First-principles data

tetragonal HfTaTc in I4mm, No. 107 was studied in DFT-r2SCAN, where its magnetic moment equals 0.00 μB/atom.

Within r2SCAN, from the Fermi surface, Chevrel-phase KMo6S8 is found to have a mean plasma frequency of 1.40 eV.

trigonal Cu6HfLu5Si6 in P-31m, No. 162 (spin-paired calculation) was studied in DFT-r2SCAN, where its volume equals 17.0 Å³/atom.

Within DFT-HSE06, K2Ca(CO3)2 in R-3m is found to have a formation energy of -2.08 eV/atom.

Within DFT-r2SCAN, orthorhombic La2O4Zn in Cmce, No. 64 is found to have a density of 6.88 g/cm³ and a cohesive energy of 6.00 eV/atom.

orthorhombic HgISSc in Pmmn, No. 59 was studied in r2SCAN+D4, where its volume equals 31.2 Å³/atom.

Within r2SCAN+rVV10, tetragonal PbS3 in P-421m, No. 113 is found to have a magnetic moment of 0.00 μB/atom.

Within phonons alone in r2SCAN, at 300 K, LuRh in Pm-3m is found to have a mean free path of electrons at 300 K in r2SCAN of 45.5 nm.